Computed values

A missing O atom (VO) in alpha-Al2O3 (R-3c) (defect charge +1, electron spin 1/2, point symmetry ~C2) was studied in r2SCAN on HSE06 geometries, where its net spin on all the Al atoms equals 0.66 electrons and its net spin on all the O atoms equals 0.34 electrons.
Within r2SCAN with HSE06 band edges, an Al-for-Si substitution (AlSi) in alpha-Si3N4 (substitutional on Wyckoff site 6c, surrounded by 4 nitrogen atoms at a mean 1.73 Å, atoms taken from and returned to the pure elements) (remark: not checked against measurements) is found to have a formation energy with Fermi level in mid gap of -0.57 eV and a most stable charge with Fermi level in mid gap of -1 e.
HfCo2Si2 (I4/mmm) was studied in LAK (remark: not checked against measurements), where its product ρλ of resistivity and mean free path (constant mean free path, along a) equals 17.5 ×10⁻¹⁶ Ω m², its product ρλ of resistivity and mean free path (constant mean free path, along c) equals 9.00 ×10⁻¹⁶ Ω m² and its product ρλ of resistivity and mean free path (constant mean free path, averaged over directions) equals 13.3 ×10⁻¹⁶ Ω m².
A Zn atom (bonded to 4 O; 3.74 Å from the defect) at an O vacancy holding two H (charge 0; as two H on metals; the missing O was bonded to 3 In and 1 Ga; nearest metals Ga at 1.9 Å, In at 2.3 Å, In at 2.3 Å, In at 2.4 Å and In at 3.5 Å) in amorphous In-Ga-Zn-O (In:Ga:Zn = 5:1:3) was studied in r2SCAN meta-GGA (remark: not checked against measurements; a learned potential made the glass; with the core hole its sign may differ), where its initial-state Zn 1s binding-energy shift (relative to its element's mean in the defect-free film) equals 0.22 eV and its initial-state Zn 1s binding-energy shift (relative to the same atom without the defect) equals 0.20 eV.
a Ga dangling bond (backed by three N) near the interface of Si3N4 on the polar faces of GaN (0.6 Å into the GaN from interface 1, the Ga face, (0001), of GaN against Si3N4) was studied in HSE06 hybrid DFT (remark: one site in one model), where its net spin moment (charge state 0) equals 1 μB, its length of the Ga atom's shortest bond, to N (charge state 0) equals 1.962 Å, its intrinsic atomic orbital (IAO) charge of the Ga atom (charge state 0) equals 0.57 e and its largest Hirshfeld spin of one atom, on Ga (charge state 0) equals 0.46 μB.
Within r2SCAN meta-GGA, an O atom (bonded to 1 In and 3 Zn; 2.73 Å from the defect) (the lower in shift of 2 such) at an O vacancy holding two H (charge 0; as two H on metals; the missing O was bonded to 2 In and 2 Zn; nearest metals Zn at 1.9 Å, Zn at 2.3 Å, In at 2.4 Å, In at 2.6 Å and Zn at 2.7 Å) in a-In-Zn-O (cation ratio In:Zn = 1:3) (remark: not checked against measurements; a learned potential made the glass; includes a lasting rearrangement of the glass; with the core hole its sign may differ) is found to have an initial-state O 1s binding-energy shift (relative to its element's mean in the defect-free film) of -0.24 eV and an initial-state O 1s binding-energy shift (relative to the same atom without the defect) of -0.15 eV.
Within r2SCAN meta-GGA, an Au-for-Hf substitution (AuHf) in monoclinic HfO2 (P21/c) (charge-state-specific ground-state geometry) (remark: not checked against measurements) is found to have a relaxation volume (charge -1, Fermi level at the valence band top) of 4.6 Å³, a relaxation volume (charge -1, Fermi level at the conduction band bottom) of 3.7 Å³, a slope of the formation energy with tensile biaxial strain in the (001) plane (charge -1, Fermi level at the valence band top) of -152 meV/% and a slope of the formation energy with tensile strain under uniaxial stress along [100] (charge -1, Fermi level at the valence band top) of -31 meV/%.
a Ge dangling bond back-bonded to three O atoms near the GeO2/Ge(001) interface (3.7 Å into the amorphous GeO2 from interface 2, total charge 0, reaction: Ge-H + H2O → Ge-OH + H2) was studied in HSE06 hybrid DFT (remark: one path at one site in one model; not checked against measurements), where its forward barrier equals 2.37 eV.
Within r2SCAN-D4//PBE0-D3(BJ), the gas-phase reaction TaI5 → TaI4 + I (remark: not checked against measurements) is found to have a reaction enthalpy at 298 K of 184.7 kJ/mol.
Within r2SCAN on r2SCAN+rVV10 geometries, a surface Rh atom (bonded to 9 Rh, and to P and Cl of the adsorbate; 0.2 Å above the adsorbate-free surface's top heavy atom) beside reacted PCl3 (split into P (on Rh) and 3 × Cl (on Rh)) on pristine Rh(111) (coverage 1.01 × 10¹⁴ cm⁻²) (remark: other products may be lower) is found to have a Bader charge of Rh (ground state) of 0.03 e and a Bader charge of Rh (with the core hole, counting its charge) of -0.08 e.
Within r2SCAN meta-GGA, an O atom (bonded to 1 In, 2 Ga and 1 Zn at 1.82 to 2.21 Å) in melt-quenched amorphous InGaZnO4 (quench rate 270 K/ps) (quenched, defect-free, sample ID 7) (remark: such values missed their lab check; a learned potential made the glass) is found to have a quadrupole coupling C_Q of ¹⁷O of 3.52 MHz and a field-gradient asymmetry η of 0.88.
Within ωB97X-D3(BJ), gaseous ZrI2 (name: zirconium diiodide) is found to have a zero-point energy of 0.030 eV.